Simulation summary

We ran r²SCAN+rVV10 on RuNiCoGa (F-43m, no. 216) and found that its volume is 12.1 Å³ per atom.
When C2H5N3O3 (Cc, no. 9) (3 GPa) is calculated with r²SCAN+D3(BJ), the longest distance from O to its first shell of neighbours is 1.242 Å and the change in volume is -9.779 %.
We ran HSE06 hybrid DFT on In2Ga2BAs5 (Cm) (-1% uniaxial strain along [100]) and found that its longest distance from In to its first shell of neighbours is 2.625 Å and its mean transverse strain is 0.127 %.
When LuSe5 (Cmcm, no. 63) (lattice fixed to that of ScSe5) is calculated with r²SCAN+D3(BJ), the density of states within about 0.4 eV of the Fermi level is 0.339 states/eV per atom.
When C2N2Se (Pbca, no. 61) (lattice fixed to that of C2N2S) is calculated with r2SCAN meta-GGA, the hole mass (harmonic mean over directions) is 1.760 m_e.
When LaY4 (I4/m, no. 87) is calculated with HSE06 hybrid DFT, the formation energy is 0.06 eV per atom.
When TiZr2C2 (Immm, no. 71) is calculated with GAM, the computed band gap is 0.00 eV.
We ran DFT (PBEsol) on L12 Fe3Ga (Pm-3m) and found that its net magnetic moment is 1.71 μB per atom.